DFT results

Q: What does PBEsol give for a neutral arsenic vacancy (VAs) (site 4 of 6) in As6 Ga1 In6 N1 (P1) (42-atom cell, from the pure elements) (remark: doubtful)?
A: The E_f is 1.98 eV.

Task: estimate the HSE03 result for La1 Y14 Zr1 (P4/mmm).
Answer: density of electronic states g(E) within roughly 0.4 eV on either side of the Fermi level 1.460 states/eV per atom

Task: estimate the HSE06 result for the (10-11) surface of AlB2-type ScB2 (P6/mmm) (12.8 Å film).
Answer: density of electronic states g(E) within roughly 0.2 eV on either side of the Fermi level 0.186 states/eV per atom

Task: estimate the r2SCAN result for Ga substituting for Si (site 2 of 2) in ScSi2NbO8 (I-4) (1 in 4).
Answer: net spin magnetisation per cell 1 μB and largest atomic spin magnetic moment 0.108 μB